Computed values

MgSc$_2$Ni (#123) / r2SCAN / density of states within about 0.2 eV of the Fermi level 0.719 states/eV per atom / mean Fermi velocity 4.194 10⁵ m/s
Mo4GaGeC2 (P-6m2) / PBEsol / density of states within about 0.2 eV of the Fermi level 0.518 states/eV per atom
scandium digermanide (ScGe$_2$) (#63), sheared by +2.25% between the [100] and [001] axes / HSE06 / density of states within about 0.2 eV of the Fermi level 0.316 states/eV per atom / energy relative to the unstrained cell 2.375 meV/atom / shear stress 1.896 GPa
Ti$_2$Ni$_4$ZnAl (#164), uniaxial strain ∥ [1$\bar{1}$00]: -3.6% / r2SCAN / density of states within about 0.2 eV of the Fermi level 0.724 states/eV per atom / energy relative to the unstrained cell 10.13 meV/atom / uniaxial stress, positive in tension -6.933 GPa
Hf4NbC4 (I4/m) / r2SCAN / density of states within about 0.2 eV of the Fermi level 0.415 states/eV per atom
RhNiCu$_3$Al$_5$ (#99) / HSEsol / density of states within about 0.2 eV of the Fermi level 0.231 states/eV per atom
ZnRhTe (#216) / HSE06 / density of states within about 0.2 eV of the Fermi level 0.373 states/eV per atom / mean Fermi velocity 8.125 10⁵ m/s
MnPd$_2$PtNi$_4$ (#123) / rMS-RPBEl / density of states within about 0.2 eV of the Fermi level 1.020 states/eV per atom / spin polarisation near the Fermi level -56.15 % / largest spin moment on one atom 3.794 μB
MoCo$_4$Al$_5$ (#123), ε$_{biax}$ = -2.4% in the (001) plane / HSE06 / density of states within about 0.2 eV of the Fermi level 0.328 states/eV per atom / mean in-plane stress, positive in tension -3.740 GPa
NaAu$_5$Zn (#119) / PBEsol (remark: doubtful: the k-mesh, or the interpolation on it, may be too coarse) / density of states within about 0.2 eV of the Fermi level 0.195 states/eV per atom
Ca$_2$PdAu$_3$In$_2$ (#156), ε$_{biax}$ = -1% in the (0001) plane / r2SCAN / density of states within about 0.2 eV of the Fermi level 0.456 states/eV per atom / energy relative to the unstrained cell 2.021 meV/atom / mean in-plane stress, positive in tension -1.617 GPa
Ti3C2 (P-3m1) / WC / density of states within about 0.2 eV of the Fermi level 0.636 states/eV per atom